r2SCAN+rVV10 run on Mg3Ag4In intermetallic in R-3m finished: net magnetization = 0.0 Bohr magnetons per atom
r2SCAN+rVV10 run on CrTi7S24 in Cm finished: mass per unit volume = 3.23 g/cc, energy above the convex hull of competing phases = 25 meV per atom, cohesive energy Ec = 4.56 eV per atom
GW (G0W0 from r2SCAN) run on MgSbF5 in P21/c, start: r²SCAN finished: calculated band gap = 7.7 eV
the study of adsorption in HSE06+D4 (starting from r2SCAN's structures) run on BaSrHf2O6 in Fm-3m, (211) surface finished: energy of adsorption of fluorine from D4-corrected HSE06 = -0.167 eV